Calculated properties

Cl1 O17 Pb6 Ti3 Zr3 (Cm) by DFT-PBEsol => lattice constant a 12.13 Å, lattice constant b 7.942 Å, lattice constant c 9.231 Å
wurtzite GaAs, (10-10) surface, film 6.9 angstroms in thickness by GLLB-SC => calculated band gap 1.84 eV [experiment: bulk GaAs (phase not stated): band gap 1.42 eV (298 K, direct, intrinsic)]
InAs (indium arsenide), film with its surfaces parallel to the (110) planes, ~11 Å thick, outermost As replaced by Sb by DFT (r2SCAN) => ionization potential 4.66 eV
InP (indium phosphide) (Imm2), -1.2% biaxial strain in the (110) plane by DFT-PBE => lattice constant a 4.155 Å, lattice constant b 4.254 Å, lattice constant c 5.876 Å
Br1 Ga1 S1 (Pmmn), freestanding sheet, 1-layer-thick film by DFT (r2SCAN) => electron affinity 4.92 eV
BaCl2 (barium chloride), film with its surfaces parallel to the (001) planes, ~9 Å thick, outermost Cl replaced by Br by DFT (LDA) => electron affinity 2.12 eV
1T-HfS2 by MACE-MPA-0+D3(BJ) (machine-learned potential) => volume 21.6 Å³/atom
Sr2FeH6 (strontium iron hydride) (Fm-3m), neutral vacant Fe site, simulation box of 36 atoms by DFT (r2SCAN) => mean outward shift of the defect site's first shell of neighbours 0.408 Å, largest shift of a host atom 0.408 Å
Nb2VN3 (niobium vanadium nitride) (Pmn21), (100) surface, film 4.4 angstroms in thickness by DFT-PBEsol => calculated band gap 0.00 eV
intermetallic Li5In4 (P-3m1), (11-20) surface, film 4.7 angstroms in thickness by DFT (r2SCAN) (remark: doubtful: it includes the strain energy of another functional's geometry) => surface energy 0.58 J/m2
Mg2SiO4 (Fd-3m), Sn substituting for Si, 1 in 8 by DFT-PBE => lattice constant a 8.219 Å, mean distance from the doped site to its 4 nearest neighbours 1.972 Å, change in volume per atom 2.594 %
IrO2 (iridium oxide) (P42/mnm), N incorporated on the O sublattice, 1 in every 16 substituted by DFT-PBE => substitution energy 1.75 eV
intermetallic CrFeNiCu (P4mm), (110) surface, film 5.2 angstroms in thickness by DFT-PBEsol (remark: doubtful) => density of states within about 0.2 eV of the Fermi level 0.961 states/eV per atom, spin polarisation near the Fermi level -27.66 %, largest spin moment on one atom 2.865 μB
intermetallic Hf2Au (I4/mmm), -0.75% biaxial strain in the (001) plane by r2SCAN+SOC => density of states within about 0.4 eV of the Fermi level 0.407 states/eV per atom
Mg2CdZnO4 (magnesium cadmium zinc oxide) (C2/m) by DFT-PBEsol => lattice constant a 10.24 Å, lattice constant b 3.076 Å, lattice constant c 5.367 Å, β of the conventional cell 99.88 °
As1 Ga2 In3 P4 (R3m), (11-20) surface, film 4.1 angstroms in thickness by DFT-PBEsol (remark: doubtful: it includes the strain energy of another functional's geometry) => surface energy 0.55 J/m2